CuNb6Ni (space group I4/mmm), (1 0 0) facet, 11.6 Å slab by HSE06 -> calculated bandgap energy 0.00 eV
AgW5 (space group Cmmm), (1 0 0) facet, 9.1 Å slab by mBEEF -> calculated bandgap energy 0.00 eV
Mo, (001)-oriented film, around 8 angstroms thick, outermost molybdenum swapped out for tungsten by r2SCAN -> calculated bandgap energy 0.00 eV
AsSc2Se (space group R-3m) by HSE06 -> calculated bandgap energy 0.00 eV
Bi2Cs5Cu (space group R-3m) by rev-vdW-DF2 -> calculated bandgap energy 0.31 eV
BaSr5N3H3 (space group P31m) by HSE06 -> calculated bandgap energy 2.69 eV
ordered Hg0.5Zn0.5Te (space group Pmn21) by HISS+SOC -> calculated bandgap energy 0.89 eV
In2Ni3 (space group P63/mmc), (10-11) facet, 8.5 Å slab by vdW-DF3-opt1 -> calculated bandgap energy 0.00 eV
Au2CsP (space group Cmcm), (1 1 0) facet, 8.7 Å slab by HSE06 -> calculated bandgap energy 1.27 eV
Ba6IrPt (space group R-3), (11-20) facet, 11.4 Å slab by r2SCAN -> calculated bandgap energy 0.00 eV
AgO4Ru (space group I41/a) by AM05 -> calculated bandgap energy 0.00 eV
Nb4Sn3 (space group I4/mmm), (101) surface, 7.0 Å film by HSE06 -> calculated bandgap energy 0.00 eV